When Ca8Ti7H4O20 (space group P1) is calculated with r²SCAN+U, the modulus of elasticity in shear is 69 GPa and the elastic modulus is 174 GPa.

We ran HSE06 on Al2AsS (space group P-3m1) and found that its formation energy is -0.71 eV per atom.

When Bi4Sc4TiSn3O24 (space group Cmm2) is calculated with r²SCAN+rVV10, the formation energy is -2.23 eV per atom.

We ran PBEsol on Ba2La2GeS3 (space group Pmma) and found that its theoretical density is 5.13 g/cc, its signed distance to the hull of all other phases (positive above) is 69 meV/atom and its N(E_F) is 0.19 per eV per atom.

When Cd8BeTe9 (space group C222) is calculated with r²SCAN+rVV10, the V/N is 29.6 A^3/atom.

When BiVMoO7 (space group P21) is calculated with r²SCAN+rVV10, the V/N is 12.3 A^3/atom.

We ran r²SCANh on KBiNiTeO6 (space group Pc) and found that its formation energy is -1.36 eV per atom.

When Mg3Al2O6 (space group R-3m) is calculated with r2SCAN, the area fraction of the dominant facet family in the Wulff shape is 85 %, the equilibrium morphology flatness is 10.64, the elongation of the crystal's equilibrium form is 1 and the sphericity of the equilibrium crystal shape is 0.42.